Simulation summary

formula	space group	case	functional	remark	result
Mg2Cd2HgTe5	Imm2	+0.8% biaxial strain in the (100) plane	PBEsol+D3	-	calculated smallest direct gap 0.857 eV
hexagonal TiRuGe	P-6m2, no. 187	-	DFT-LDA	-	volume 14.5 Å³ per atom
trigonal KRbSnCl6	P3m1, no. 156	-	DFT-LDA	-	volume 25.6 Å³ per atom
monoclinic MgHg3RhNi	C2/m, no. 12	pressure: 8 GPa	r²SCAN	-	density of states within about 0.2 eV of the Fermi level 0.397 states/eV per atom
galena (PbS)	-	applied [110]–[001] shear of +3%	rVV10	-	energy relative to the unstrained cell 1.483 meV/atom; shear stress 0.578 GPa
Rh	Fm-3m	-	DFT-LDA	-	density of states within about 0.4 eV of the Fermi level 1.329 states/eV per atom
tetragonal CeIrSi3	I4mm, no. 107	-	GGA-PBEsol	doubtful	density of states within about 0.2 eV of the Fermi level 1.213 states/eV per atom; largest spin moment on one atom 0.242 μB
tetragonal CaAgSiGe2	I4mm, no. 107	-	HSE	-	density of states within about 0.2 eV of the Fermi level 0.202 states/eV per atom